When an O atom (bonded to 1 Ga and 2 Zn at 1.84 to 1.94 Å) in Ga-Zn-O in the amorphous phase (Ga:Zn at. ratio 1:1) (pristine, quenched model 8) is calculated with r²SCAN with semicore states (remark: such values missed their lab check; a learned potential made the glass), the ¹⁷O NMR quadrupolar coupling parameter C_Q is 4.10 MHz. When the reaction In-O + NH3 → In-NH2 + H-O of one molecule with one In-O bond in In2O3 (amorphous) (at one 2.1 Å bond chosen for a low-lying TS, where the attacked In has 5 O neighbors and the leaving O has 4 In, at 109°, 122° and 123° to the bond) is calculated with r²SCAN+rVV10 (remark: barely checked against measurements; a learned potential made the glass; other bonds change too; probably about 0.2 eV too low, to judge by coupled cluster on molecules; the search is unsure in glasses with a metal; includes the molecule's move from another atom, where it may react more easily; leaves out any barrier to the bond's final parting), the activation energy Ea from the lowest-energy pre-reaction state at the bond is 0.18 eV. When the Al-Cl complex formed by replacing two Mo atoms with one Al and one Cl in cubic molybdenum (Im-3m) (108-site supercell, pair separation 4.15 Å, lattice-site separation 4.46 Å, 2 common host neighbors) is calculated with r2SCAN, the change in relaxation volume upon pair formation is -0.1 Å3, the max. displacement of a matrix atom is 0.10 angstrom, the Al Bader charge is 1.05 e, the shortest Al-Mo interatomic distance is 2.76 angstrom, the off-center displacement of Al is 0.01 angstrom and the Cl Bader charge is -0.79 e. When the aqueous cleavage of the Si-H bond of SiF3-H by NH2O⁻ (3 further explicit waters, etchant at 1 mol/L, associative path) is calculated with LC-ωPBE-D3(BJ)/SMD//B3LYP-D4 (remark: this method missed its lab check; the change with temperature is unreliable), the log10 of the per-bond transition state theory rate in s⁻¹ at 80 °C in 1 M etchant is 5.8. We ran r2SCAN on interstitially incorporated Hf in amorphous Pd80Si20 (starting positions at the largest voids, after relaxation, mean over sites) (remark: not checked against measurements; a learned potential made the glass; other atoms move most in some hops) and found that its E_sol(TS) of the lowest-barrier hop, ref. bulk Hf is -0.57 eV. We ran DD-PBE0 on HSE06 geometries on Co_Ti in antiferrodistortive strontium titanate (charge 0, spin 1/2, about C1 symmetry, nucleus: Co with 6 O at 1.82 to 1.95 Å, part of the defect and with the most spin) (remark: not checked against measurements; some of the distortion may be the host's own) and found that its CQ(⁵⁹Co) is -154 MHz. We ran optB88-vdW on rev-vdW-DF2 geometries on an ordered monolayer of the phosphonic acid C11H23O3P (R-PO(OH)2 → RPO3H* + ½ H2, R = undec-10-enyl) on clean gold (111) surface (packing density 4.58 molecules/nm², 1 per supercell) (remark: this kind of calculation missed its lab check; such changes were mostly too negative; noisy by about 0.05 eV; without the herringbone reconstruction) and found that its change in work function after coating (Δφ) is -0.80 eV. We ran r²SCAN+rVV10//rev-vdW-DF2 on PH2* on Co/Si-terminated CoSi2(110) (remark: the same calculation in rev-vdW-DF2 missed its lab check) and found that its formation energy with PH3(g) and H2(g) as reference states is -1.37 eV. When C on O's site in monoclinic ZrO2 (P21/c) (on the O site with 3 Zr neighbours at a mean 2.09 Å, net spin 0 μB at charge +6 and 1 μB at charge +5) is calculated with HSE06 (remark: it has rearranged away from the named sites; one charge is never the lowest (negative U); an unsure charge correction), the (+6/+5) charge transition level above the VBM is 3.07 eV and the (+6/+5) charge transition level below the CBM is 2.22 eV. We ran PBEsol on Al diffusion along the Σ13 (320)[001] symmetric tilt grain boundary in fcc Cu (remark: the same calculation in r2SCAN missed its lab check) and found that its substitutional aluminum energy relative to the most stable aluminum state there is 0.00 eV, its energy of the Al–vacancy complex on Cu sites above the most stable Al configuration there is 0.22 eV and its relative energy of the Al interstitial or interstitialcy, referenced to the most stable Al state there is 0.28 eV. We ran LAK ΔSCF on r²SCAN geometries on a Zn atom (neighbours O at 2.05, 2.10, 2.12 and 2.14 Å; H at 1.74 Å; nearest metal Ga at 2.87 Å; 1.74 Å from the defect) at interstitial H (charge -1; as H on metal; nearest metals Zn at 1.7 Å, Zn at 2.0 Å, In at 2.4 Å, In at 2.8 Å and Ga at 3.6 Å) in amorphous In-Ga-Zn-O (In:Ga:Zn = 2:3:1) (remark: not checked against measurements; a learned potential made the glass; usually not the lowest form at this charge; includes a lasting rearrangement of the glass; without the cell's charged background, about 0.2 eV higher per unit of positive charge) and found that its Zn 2p BE shift vs. mean Zn BE of the defect-free film is -0.12 eV. We ran rev-vdW-DF2//r²SCAN+rVV10 on Si2Cl6 adsorbed on chlorinated rutile TiO2(110), with 2.6 terminal Cl and 2.6 bridging Cl per nm² (coverage 0.87 per nm², intact) (remark: not checked against measurements; depends on the slab's thickness) and found that its adsorption energy (negative if bound) is -0.58 eV. We ran DD-RSH-CAM on interstitial Ar in Zn4SeS3 (P-43m) (an ordered alloy) (remark: the carriers may be the host's own; a lower state may be missing; a further charge may be stable; this method missed its lab check) and found that its highest stable charge state is 2 e and its lower end of the stable charge-state range is 0.00 e. We ran PBEsol ΔSCF on r²SCAN+rVV10 geometries on an N atom (in a molecule with no bond to the surface; bonded to C and N; accepting an H bond from O) of intact adsorbed 1,2,4-triazole on α-cristobalite SiO2(101) with OSiMe3 and OH coverages of 2.4 and 2.4 nm⁻² (0.61 nm⁻² coverage) (remark: not checked against measurements; one of several forms of this termination) and found that its core-level N 1s binding-energy shift (relative to N bonded to C and N in gaseous triazole) is -0.93 eV. We ran PBEsol on HSE06 geometries on Lu_Hf in monoclinic hafnium oxide (P21/c) (charge +1, spin 1, about C1 symmetry, nucleus: Hf with 7 O at 2.04 to 2.23 Å, 2.14 Å from the atom with the most spin) (remark: a lower, rearranged state exists; the isotropic part lacks core polarization) and found that its A_iso(¹⁷⁷Hf) is -8.35 MHz and its ¹⁷⁷Hf anisotropic hyperfine parameter b (A∥ = a + 2b) is -0.34 MHz. When an O atom (bonded to 2 In and 2 Zn; 3.82 Å from the defect) at interstitial H (charge +1; as a hydroxyl; nearest metals Zn at 2.4 Å, Zn at 2.5 Å, Zn at 2.5 Å, In at 2.8 Å and Zn at 2.9 Å) in In-Zn-O in the amorphous phase (In:Zn at. ratio 2:1) is calculated with r2SCAN (remark: not checked against measurements; a learned potential made the glass; without the cell's charged background, about 0.2 eV higher per unit of positive charge; with the core hole its sign may differ), the initial-state chemical shift of the O 1s binding energy from its mean in the defect-free film is 0.54 eV and the O 1s binding energy shift in the initial-state approximation, relative to the same atom without the defect is 0.13 eV. We ran PBEsol on Mg diffusion along the (10-12)[1-210] symmetric tilt grain boundary in hcp Ru (remark: the same calculation in r2SCAN missed its lab check) and found that its energy of the segregated solute minus that at its most stable site in bulk Ru is -0.62 eV. We ran PBE0-D3(BJ)/SMD//B3LYP-D4 with 12 explicit outer waters on [Ce(H2O)8]³⁺(aq) + NO2⁻(aq) ⇌ [Ce(NO2)(H2O)7]²⁺(aq) + H2O (ligand, in any protonation state: nitrite) (remark: the same calculation in ωB97M-V/SMD missed its lab check; the method's mean absolute error on like measurements is 3.3 log units) and found that its common logarithm of the equilibrium binding constant at 25 °C is 3.7. We ran r²SCAN+rVV10 on an MFM capacitor at V = 0 (film: Pca21 HfO2 (111), both electrodes: Ru (0001)) (6 cation planes thick, hcp Ru strained to fit the film, abrupt single-domain model, polarization counted from cubic fluorite, polarized from bottom to top, with one O vacancy just under cation plane 2 from the bottom (by its place in the cubic fluorite), on a site that is fourfold in the bulk, one per 45 Å², neutral cell, planes counted from the interface that the polarization points away from) (remark: not checked against measurements) and found that its out-of-plane polar displacement of cations relative to anions in cation layer 1 is -0.07 angstrom, its out-of-plane polar displacement of cations relative to anions in cation layer 2 is 0.20 angstrom, its out-of-plane polar displacement of cations relative to anions in cation layer 3 is 0.22 angstrom, its out-of-plane polar displacement of cations relative to anions in cation layer 4 is 0.22 angstrom, its out-of-plane polar displacement of cations relative to anions in cation layer 5 is 0.22 angstrom and its out-of-plane polar displacement of cations relative to anions in cation layer 6 is 0.28 angstrom. When the ligand transfer F* + SiBr(CH3)3 → Br* + SiF(CH3)3, which hands Br to a top Li atom (originally bonded to 5 F) on (100)-oriented LiF surface (surface unit cell of 1.18 nm²) is calculated with rev-vdW-DF2//r²SCAN+rVV10 (remark: r2SCAN+rVV10 missed its lab check on barriers; the product has a lower form), the Ea,overall (largest rise from any state to a later one, incl. desorption) is 1.56 eV. When Rh_Si in cubic trinickel silicide (Pm-3m) is calculated with r2SCAN (remark: not checked against measurements), the heat of solution of rhodium (references: bulk Rh and bulk Si) is 3.03 eV. We ran r²SCAN+rVV10 on an MFM capacitor at V = 0 (film: Pca21 Hf0.5Zr0.5O2 (001), both electrodes: Mo (110)) (8 cation planes thick, ordered alloy, bcc Mo strained to fit the film, abrupt single-domain model, polarization counted from cubic fluorite, polarized from bottom to top, with one added H atom in the top electrode, one per 79 Å², neutral cell, planes counted from the interface that the polarization points away from) (remark: not checked against measurements) and found that its plane-resolved DOS at E = EF in cation plane no. 1 is 0.096 per eV per cation, its plane-resolved DOS at E = EF in cation plane no. 2 is 0.0056 per eV per cation, its plane-resolved DOS at E = EF in cation plane no. 3 is 0.00030 per eV per cation, its plane-resolved DOS at E = EF in cation plane no. 4 is 2.6e-05 per eV per cation, its plane-resolved DOS at E = EF in cation plane no. 5 is 5.7e-05 per eV per cation and its plane-resolved DOS at E = EF in cation plane no. 6 is 0.00072 per eV per cation. When Bi_Si in orthorhombic silicon carbodiimide nitride (Aea2) is calculated with r²SCAN with HSE06 band edges + a polaron self-interaction correction (remark: such peaks were too low in GaN; this method missed its lab check on levels), the peak emission energy Eem for electron capture at charge 0 (if radiative) is 2.98 eV. We ran ωB97X-D3(BJ) on the gas-phase ligand exchange SnH2Cl2 + SiH4 → SnH3Cl + SiH3Cl and found that its molar reaction entropy ΔrS at T = 298 K and p = 1 bar is 8.5 J/(mol K) and its zero-point energy correction to the reaction enthalpy is 0.8 kJ mol⁻¹.